DFT results

compound, symmetry, method, remark, result
GeW2, P-3m1, r²SCAN, -, crystallographic density Dx 15.24 g/cm3; average distance from each atom to its closest neighbor 2.635 angstrom; cell parameter a 4.489 angstrom; unit-cell parameter c 2.748 angstrom; average distance from the Ge site to its 14 nearest neighbors 3.000 angstrom
IrMo2Ni, Pmm2, r²SCAN, -, intrinsic resistivity at 300 K 17 μΩ cm
AlCdCuS3, Cm, HSE06, without LO-TO splitting, highest-frequency Γ mode without LO–TO splitting 473 cm^-1
AgCuSr2, R3m, MACE-MPA-0 (machine-learned potential), -, G_Hill 9.82 GPa; Young's modulus (Voigt–Reuss–Hill average) 25.17 GPa; stiffness matrix element C11 39.36 GPa; stiffness matrix element C12 17.32 GPa; stiffness matrix element C13 8.97 GPa; stiffness matrix element C33 28.27 GPa